near-interfacial H_i defect in the a-SiO₂/single-layer MoS₂ heterostructure, 5.1 Å into the amorphous SiO2 from interface 2, bonded to 1 O at charge +1, bonded to 1 Si at charge -1, Fermi level at the VBM of monolayer MoS2, against H2 molecules by HSE06+D3(BJ) (remark: one site in one model; its depth differs with its charge; not checked against measurements) -> formation energy of the +1 charge state -0.21 eV, formation energy of the -1 charge state 3.58 eV